Calculated properties

MACE-MPA-0 (machine-learned potential) predicts that Ti4IrAu3 (space group No. 123) has a ΔEf of -0.43 eV atom⁻¹.
MACE-MPA-0+D3(BJ) (machine-learned potential) gives Ga2AlPAs2 (space group No. 44) a ΔEf of -0.39 eV atom⁻¹.
PBE gives Li2I3 (space group No. 167) a ΔEf of -1.03 eV atom⁻¹.
PBEsol predicts that NaSc2AuO4 (space group No. 12) (remark: doubtful: it includes the strain energy of another functional's geometry) has a ΔEf of -2.51 eV atom⁻¹.
PBE gives Ti3Co3GeSi2 (space group No. 174) a ΔEf of -0.73 eV atom⁻¹.
PBEsol predicts that CaLa2TiO6 (space group No. 14) has a ΔEf of -3.41 eV atom⁻¹.
LDA predicts that La3TiBi2O9 (space group No. 65) (remark: doubtful: it includes the strain energy of another functional's geometry) has a ΔEf of -2.47 eV atom⁻¹.
PBE gives In4BP3As2 (space group R3m) a ΔEf of 0.04 eV atom⁻¹.
SevenNet-l3i5 (machine-learned potential) predicts that an isolated sheet of HfPbPBr (remark: doubtful: it relaxed to a cell whose proportions differ from the given one's by over 8%) has a ΔEf of -0.74 eV atom⁻¹.
PBE gives RuCoSi2 (space group No. 123) a ΔEf of -0.50 eV atom⁻¹.
PBE gives NiFe2 (space group No. 225) a ΔEf of 0.47 eV atom⁻¹.
SevenNet-0 (machine-learned potential) predicts that Al2InN3 (space group No. 12) has a ΔEf of -0.56 eV atom⁻¹.
MACE-MPA-0+D3(BJ) (machine-learned potential) predicts that MgIn2SiO6 (space group P-6m2) has a ΔEf of -2.15 eV atom⁻¹.
LAK gives CaCdSn2 (space group No. 38) (remark: doubtful: it includes the strain energy of another functional's geometry) a ΔEf of -0.13 eV atom⁻¹.
MS2 gives GaAlPBi (space group No. 46) (remark: doubtful: it includes the strain energy of another functional's geometry) a ΔEf of -0.13 eV atom⁻¹.
PBE predicts that Ga3NPAs (space group No. 156) has a ΔEf of -0.22 eV atom⁻¹.